First-principles data

TiGe2 (space group P6222), (11-21) surface, ending in TiGe2 over TiGe2 and TiGe2 / DFT (r2SCAN) / change in distance of the outermost Ti atoms from the slab midplane on relaxation: -0.21 Å
CeCo₂Si₂ (cerium cobalt silicide) (space group No. 139), (001)-oriented surface, outermost layer a half-occupied layer of Ce, subsurface Si / DFT (r2SCAN) / change in distance of the outermost Ce atoms from the slab midplane on relaxation: -0.27 Å
Sc₅Ge₃S (0001) surface (space group No. 193), outermost layer a half-occupied layer of Sc₂S, subsurface Sc₃Ge₃ / DFT (r2SCAN) / isotropic part of the surface stress tensor (positive for tension): 0.2 N/m
Cu2O (space group Pn-3m), Cl on O's site next to Zn on Cu's site / hybrid DFT (HSE06) (remark: the host may rearrange around Cl_O–Zn_Cu(-1)) / total magnetic moment in charge state -1: 1 Bohr magnetons
YPS4 (space group P21/c) / r2SCAN+rVV10 / E_exf: 14.4 meV/Å² / exfoliation energy per atom: 49 meV per atom / ionization potential of the 2D sheet: 6.84 eV / χ (monolayer): 4.16 eV / monolayer thickness excluding van der Waals radii: 5.24 Å
Mg₂ZnO₃ (magnesium zinc oxide) (space group No. 36), Ce incorporated on the Zn sublattice (Ce_Zn) / r2SCAN with HSE06 band edges (remark: further charges may be stable) / unpaired-electron count n_unp at a net charge of +2: 0.00 / unpaired-electron count n_unp at a net charge of +1: 1
intermetallic NiZnSn (space group No. 216), neutral Zn monovacancy (V_Zn), Zn-rich chemical potentials / DFT (r2SCAN) (remark: ends as Ni on Zn's site beside a vacancy of Ni) / unrelaxed defect formation energy: 1.56 eV / ΔM_tot: 0.0 Bohr magnetons
beta-Si3N4 (space group P63/m), B on Si's site next to B on Si's site / DFT (r2SCAN) / charge-state transition level (1-/2-) referenced to the VBM: 1.37 eV
Cu₂Mg₇O₉ (copper magnesium oxide) (space group No. 2), (12̄1)-oriented surface, outermost layer 2 O, subsurface Cu₂Mg₇O₅, from the bulk band edges / DFT (r2SCAN) / VBM depth below vacuum: 4.44 eV
intermetallic Pt₂AuAl (101) surface (space group No. 123), outermost layer a half-occupied layer of Au, subsurface Pt / DFT (r2SCAN) / isotropic part of the surface stress tensor (positive for tension): 2.0 N/m
HfZrO₄ (hafnium zirconium oxide) (space group No. 7), oxygen–zirconium divacancy (V_O–V_Zr), long-range-ordered alloy / PBE0 (remark: the host may rearrange around v_O–v_Zr(0)) / charge-state transition level (0/2-) referenced to the VBM: 1.89 eV
CuAlSeS (space group No. 24), Yb incorporated on the Cu sublattice (Yb_Cu), optimal growth conditions for forming the defect / r2SCAN with HSE06 band edges (remark: further charges may be stable) / charge-state +1 formation energy (E_F at the VB maximum): 0.47 eV / charge-state 0 formation energy (E_F at the VB maximum): 2.82 eV / charge-state -1 formation energy (E_F at the VB maximum): 5.12 eV